{"formula": "Ba-Mg-Bi compound Ba2MgBi2", "sg": "Ibam", "xc": "r2SCAN+rVV10", "electron density-of-states effective mass [m₀]": 0.53, "conduction band effective density of states N_c at 300 K [per cm³]": 9.8e+18, "energy separation between the two lowest conduction bands [eV]": 0.03, "effective hole mass [m₀]": 0.49, "effective hole mass for density of states calculations [m₀]": 0.70, "effective density of states at the valence band edge at 300 K [per cm³]": 1.5e+19}
{"formula": "C10H4Cl2N2S", "sg": "P-1", "xc": "r2SCAN+rVV10", "electron density-of-states effective mass [m₀]": 6.0, "conduction band effective density of states N_c at 300 K [per cm³]": 3.7e+20, "energy separation between the two lowest conduction bands [eV]": 0.14, "effective hole mass [m₀]": 1.9, "effective hole mass for density of states calculations [m₀]": 2.7, "effective density of states at the valence band edge at 300 K [per cm³]": 1.1e+20}
{"formula": "Na2InVF6", "sg": "P1", "xc": "r2SCAN+U", "electron density-of-states effective mass [m₀]": 21, "conduction band effective density of states N_c at 300 K [per cm³]": 2.5e+21, "CB1–CB2 separation within the CBM spin channel [eV]": 1.46, "energy separation to the opposite-spin conduction band minimum [eV]": 1.26, "effective hole mass [m₀]": 4.3, "effective hole mass for density of states calculations [m₀]": 4.4}
{"formula": "ZnPdF5", "sg": "C2/c", "xc": "r²SCAN", "electron density-of-states effective mass [m₀]": 3.0, "conduction band effective density of states N_c at 300 K [per cm³]": 1.3e+20, "CB1–CB2 separation within the CBM spin channel [eV]": 0.05, "effective hole mass [m₀]": 0.88, "effective hole mass for density of states calculations [m₀]": 6.1, "effective density of states at the valence band edge at 300 K [per cm³]": 3.8e+20}